Calculated properties

Compound & Symmetry & System & Method & Remark & Result \\
\hline
IGZO & P2/m, no. 10 & P$_{\mathrm{O}}$, ordered cation arrangement, at the O site with 3 In and 1 Zn nearest neighbours, mean distance 2.12 Å, net magnetization 0 μB in charge state +7 and 1 μB in charge state +6, metastable structure in charge state +6 & r²SCAN + one-dimensional multiphonon theory with HSE06 coupling & it has rearranged away from the named sites; one charge is never the lowest (negative U); an unsure charge correction; from an extrapolated curve; near or past the s-wave limit, so it only shows fast capture; such values missed their lab check badly, and real capture can be far faster & direct nonradiative multiphonon electron capture cross section at room temperature, initial charge state +7 5.6e-11 cm² \\
silicon & - & H$_{\mathrm{i}}$-Ag$_{\mathrm{Si}}$ complex, N↑ − N↓ equivalent to 1 μB at q = +1 and 2 μB at q = 0 & r²SCAN + one-dimensional multiphonon theory with HSE06 coupling & the spin is unsure; the carrier changes its orbital on the way; from an extrapolated curve; such values missed their lab check badly, and real capture can be far faster & direct nonradiative multiphonon hole capture cross section at room temperature, initial charge state 0 2.6e-14 cm² \\
zinc-blende silicon carbide & - & Ni$_{\mathrm{Si}}$, N↑ − N↓ equivalent to 2 μB at q = 0 and 3 μB at q = -1 & r²SCAN + one-dimensional multiphonon theory with HSE06 coupling & other routes probably dominate; such values missed their lab check badly, and real capture can be far faster & direct nonradiative multiphonon electron capture cross section at room temperature, initial charge state 0 6.4e-18 cm² \\
monoclinic hafnium oxide & - & Fe$_{\mathrm{Hf}}$, N↑ − N↓ equivalent to 5 μB at q = +1 and 4 μB at q = 0 & r²SCAN + one-dimensional multiphonon theory with HSE06 coupling & the spin is unsure; one charge would lose its carrier to a band; the host also self-traps holes; from an extrapolated curve; near or past the s-wave limit, so it only shows fast capture; such values missed their lab check badly, and real capture can be far faster & direct nonradiative multiphonon hole capture cross section at room temperature, initial charge state 0 1.2e-17 cm² \\
low quartz (silica) & - & Ag$_{\mathrm{i}}$, spin magnetic moments of 1 and 0 μB in charge states 0 and -1, respectively, metastable in charge state -1 & DD-r²SCAN + one-dimensional multiphonon theory with HSE06 coupling & one charge is never the lowest (negative U); near or past the s-wave limit, so it only shows fast capture; such values missed their lab check badly, and real capture can be far faster & direct nonradiative multiphonon electron capture cross section at room temperature, initial charge state 0 3.8e-16 cm² \\
monoclinic zirconia & - & S$_{\mathrm{O}}$, O site in a shell of 3 Zr, mean radius 2.09 Å, charge states +2 and +1 with net moments of 0 μB and 1 μB respectively & r²SCAN + one-dimensional multiphonon theory with HSE06 coupling & it has rearranged away from the named sites; one charge is never the lowest (negative U); the carrier changes its orbital on the way; the host also self-traps holes; depends on where the coupling is taken; such values missed their lab check badly, and real capture can be far faster & direct nonradiative multiphonon hole capture cross section at room temperature, initial charge state +1 9.4e-18 cm² \\
beta-Si3N4 & P63/m & Hg on Si's site, net spin 1 μB at charge -3 and 0 μB at charge -4 & HSE06 + one-dimensional multiphonon theory & it has rearranged away from the named sites; one charge is never the lowest (negative U); an unsure charge correction; other routes probably dominate; the repulsion is overstated; such values missed their lab check badly, and real capture can be far faster & direct nonradiative multiphonon electron capture cross section at room temperature, initial charge state -3 4.3e-24 cm²; direct nonradiative multiphonon electron capture cross section at T = 450 K, initial charge state -3 3.5e-23 cm²; nonradiative electron capture coefficient at room temperature, direct multiphonon emission, for a center initially in charge state -3 5.9e-17 cm³/s; E$_a$ of the electron capture cross section around 300 K, defect initially in charge state -3 0.15 eV \\
wurtzite GaN & P63mc & vacancy of N next to interstitial H, net spin 0 μB at charge +2 and 1 μB at charge +1 & DD-r²SCAN + one-dimensional multiphonon theory with HSE06 coupling & one charge is never the lowest (negative U); one vibration describes it poorly; from an extrapolated curve; near or past the s-wave limit, so it only shows fast capture; such values missed their lab check badly, and real capture can be far faster & direct nonradiative multiphonon electron capture cross section at room temperature, initial charge state +2 1.2e-12 cm² \\
indium phosphide & - & H$_{\mathrm{i}}$, spin magnetic moments of 1 and 0 μB in charge states 0 and -1, respectively, metastable in charge state 0 & HISS + one-dimensional multiphonon theory with HSE06 coupling & one charge is never the lowest (negative U); such values missed their lab check badly, and real capture can be far faster & direct nonradiative multiphonon electron capture cross section at room temperature, initial charge state 0 1.1e-16 cm² \\
beta-Ga2O3 & C2/m & Ag on Ga's site, on the Ga site with 6 O neighbours at a mean 2.00 Å, net spin 1 μB at charge +1 and 2 μB at charge 0 & HSE06 + one-dimensional multiphonon theory & the host also self-traps holes; from an extrapolated curve; such values missed their lab check badly, and real capture can be far faster & direct nonradiative multiphonon hole capture cross section at room temperature, initial charge state 0 6.1e-15 cm²; direct nonradiative multiphonon hole capture cross section at T = 150 K, initial charge state 0 8.6e-15 cm²; direct nonradiative multiphonon hole capture cross section at T = 450 K, initial charge state 0 4.8e-15 cm²; direct multiphonon rate coefficient for hole capture at room temperature into the defect with initial charge q = 0 3.7e-08 cm³/s; thermal activation energy of σ$_p$ near 300 K, hole capture by the defect in charge state 0 -0.01 eV \\
wurtzite AlN & P63mc & Cd on Al's site, net spin 2 μB at charge +1 and 1 μB at charge 0 & DD-r²SCAN + one-dimensional multiphonon theory with HSE06 coupling & from an extrapolated curve; other routes probably dominate; such values missed their lab check badly, and real capture can be far faster & direct nonradiative multiphonon hole capture cross section at room temperature, initial charge state 0 7.7e-18 cm² \\
sapphire (alumina) & - & Ir$_{\mathrm{Al}}$, N↑ − N↓ equivalent to 0 μB at q = 0 and 1 μB at q = -1 & DD-r²SCAN + one-dimensional multiphonon theory with HSE06 coupling & from an extrapolated curve; such values missed their lab check badly, and real capture can be far faster & direct nonradiative multiphonon electron capture cross section at room temperature, initial charge state 0 6.1e-16 cm² \\